First-principles data

Compound & System & Theory & Remark & Width of a shear domain wall (Frenkel-Kontorova model) [nm] \\
\hline
pair of identically oriented GaS monolayers undergoing interlayer slip from AbbA BccB to AbbA CaaC stacking & vertical pressure P_z = 1 GPa, site labels in bottom-up order, uppercase anions & optB86b-vdW & the same calculation in r2SCAN+rVV10 missed its lab check & 3.42 \\